DFT results

[LDA on PBEsol geometries] Ru (P63/mmc), randomly placed Co atoms on Ru sites, 12.0 per 100 lattice sites, begun with parallel moments: mean absolute value of the on-site magnetic moments mi = 0.00 μ_B, maximum absolute atomic magnetic moment = 0.19 μ_B
[r2SCAN on PBEsol geometries] cobalt monosilicide (CoSi) (P2_13), randomly distributed B_Si substitutional defects, defect site fraction 6.2/100 overall, 12% on Si sites, spin-polarized with FM initial guess (remark: this functional tends to overestimate metals' moments): mean absolute value of the on-site magnetic moments mi = 0.11 μ_B, maximum absolute atomic magnetic moment = 0.77 μ_B
[LDA on PBEsol geometries] titanium monosilicide (TiSi) (Pnma), random vacancies on the Si sublattice, defect site fraction 6.2/100 overall, 12% on Si sites, spin-polarized with FM initial guess (remark: relaxed without spin): mean absolute value of the on-site magnetic moments mi = 0.00 μ_B, maximum absolute atomic magnetic moment = 0.00 μ_B
[r2SCAN on PBEsol geometries] cobalt (Co) (P6_3/mmc), randomly distributed O interstitials, concentration of 3.1 per 100 lattice sites, magnetic moments initialized parallel (remark: this functional tends to overestimate metals' moments): mean absolute value of the on-site magnetic moments mi = 1.75 μ_B, maximum absolute atomic magnetic moment = 1.86 μ_B
[LDA on PBEsol geometries] amorphous Ni5Al3 (a-Ni5Al3), melt-quenched, aligned starting moments (remark: a learned potential made the glass): average atomic moment magnitude = 0.00 μ_B, largest local magnetic moment magnitude = 0.00 μ_B
[LDA on PBEsol geometries] amorphous Co35W65 (a-Co35W65), melt-quenched, aligned starting moments (remark: not fully relaxed; a learned potential made the glass): average atomic moment magnitude = 0.00 μ_B, largest local magnetic moment magnitude = 0.05 μ_B
[r2SCAN on PBEsol geometries] amorphous Ni45Al30N25 (a-Ni45Al30N25), melt-quenched, aligned starting moments (remark: its elements have begun to separate, so it may depend on the cell's size; this functional tends to overestimate metals' moments; a learned potential made the glass): average atomic moment magnitude = 0.06 μ_B, largest local magnetic moment magnitude = 0.88 μ_B
[PBEsol] Al2Ti (Cmmm), antisite disorder, long-range order parameter 0.74, where 1 is ordered and 0 random, begun with parallel moments (remark: relaxed without spin): mean absolute value of the on-site magnetic moments mi = 0.00 μ_B, maximum absolute atomic magnetic moment = 0.05 μ_B